DFT results

We ran HSE on Ba2GaNbO6 [Fm-3m] (+3% biaxial strain in the (111) plane, other dimensions held) and found that its calculated minimum direct band gap is 4.558 eV.

We ran PET-OMat-S (machine-learned potential) on MgZn3S2Te2 [R3m] and found that its ΔHf is -0.65 eV atom⁻¹.

When KFr2SbH2F4 [I4/mmm, #139] is calculated with GGA-PBEsol (remark: without LO-TO splitting), the highest phonon wavenumber at q = 0 (without LO–TO splitting) is 1165 cm-1.

We ran PET-OMat-S (machine-learned potential) on Ge3Si11 [R3m, #160] and found that its ΔHf is 0.01 eV atom⁻¹.